Simulation summary

compound & symmetry & case & functional & remark & result & measured \\
\hline
AgCuCdGeSe₄ & I4̄, #82 & - & r2SCAN+rVV10+SOC & - & theoretical E_LUMO − E_HOMO 0.051 eV & - \\
Ba₂Sr₂Cu & P4/mmm, #123 & substitutional Au on the Cu site (Au_Cu), 25% Au-doped & r²SCAN & - & cell length a 6.282 Å; unit-cell edge length c 6.413 Å; mean dopant-site bond length (CN = 6) 3.175 Å; per-atom volume change ΔV/V0 0.434 % & - \\
Y₆MnSn₂ & - & film with its surfaces parallel to the (101̄0) planes, ≈14-Å-thick layer with the outermost Sn substituted by Pb, indices in the ordered crystal's lattice basis & HSE12 & - & theoretical electronic band gap 0.0 eV & - \\
Y₃Si & Pnma, #62 & - & r²SCAN & - & cell length a 7.722 Å; b lattice parameter 9.196 Å; unit-cell edge length c 6.318 Å & - \\
AlB₂N₃ & Pm, #6 & substitutional S on the N site (S_N) (site 4 of 6), 1/36 substitution & HSE & doubtful: it includes the strain energy of another functional's geometry & ΔE_sub 4.8 eV & - \\
stibnite Sb₂S₃ & Pnma, #62 & 2D sheet, 1L & HSE06@PBE & - & theoretical smallest direct gap 2.135 eV & bulk Sb2S3 (Pnma): smallest direct gap 1.72 eV (single crystal, direct, optical absorption) \\
AuCu & Pmma, #51 & neutral missing Au atom (V_Au), 32 atoms/cell & r2SCAN+rVV10 & - & density of states within about 0.4 eV of the Fermi energy 0.280 states/eV per atom & - \\
Be₂SnSiP₄(100) surface & I4̄, #82 & 5.2-Å-thick slab & GGA-PBEsol & - & surface energy per unit area 1.0 J m-2 & - \\